DFT results

Compound & Case & Method & Remark & Result \\
\hline
amorphous HfO2 sandwiched between TiN(001) electrodes with 5.2 additional O atoms/nm² & N atom (bonded to 6 Ti at 2.08 to 2.33 Å; 3.0 Å from the defect's centre; 2.1 Å into the electrode from the electrode's outer plane) at O on N's site (4.3 Å into the electrode from the electrode's outer plane) in a stack & LAK ΔSCF on r²SCAN geometries & atoms' shifts narrowly missed their lab check; one small model of the interface; the stack has a lower, rebuilt form & N 1s binding energy shift with respect to the same atom without the defect 0.10 eV \\
oxygen vacancy with incorporated nitrogen near the interface between amorphous HfO2 and the amorphous InGa3Zn2O8 beneath it & d_int = 6.3 Å (in a-InGa3Zn2O8, from interface #1) & HISS & one site in one model; a nearby site is lower; a lower state of another sort isn't counted; a lower structure may be missing; not checked against measurements & passivation reaction energy at the midgap Fermi level of amorphous InGa3Zn2O8, chemical potential set by N2 molecules (negative if exothermic) 1.78 eV; reaction energy of passivation by NH3 with release of 3/2 H2, Fermi level at midgap of amorphous InGa3Zn2O8 (negative = exothermic) 3.00 eV \\
diamond cubic silicon & defect pair of a lattice vacancy and an interstitial oxygen atom, most stable configuration of each charge state & HSE & a charge isn't stable at this strain & (+1/0) charge transition level above the VBM at -1.5% hydrostatic volume change -0.075 eV; (+1/0) transition level above the valence band maximum under -2% biaxial (001) in-plane strain, for the lowest-energy orientation -0.499 eV; (+1/0) transition level above the valence band maximum under +2% biaxial (001) in-plane strain, for the lowest-energy orientation -0.062 eV; defect level E(+1/0) − Ev in the most stable orientation, uniaxially stressed along [110] to -1% strain -0.098 eV \\
Ge-Sn bond breaking by HF2⁻(aq) in GeSn modeled as a Ge(OH)3-SnH3 cluster & microsolvated by 3 extra waters, 1 mol/L etchant, associative route & ωB97M-V/C-PCM//B3LYP-D4 & this method missed its lab check; the change with temperature is unreliable & per-bond log10 TST rate (rate in s⁻¹) for 1 M etchant at T = 80 °C -2.5 \\